Fm-3m Ca(100) on P63/mmc MgMoN2(10-10), fit 2; r²SCAN+rVV10; shortest distance across 2.35 Å; interface dipole -0.581 eV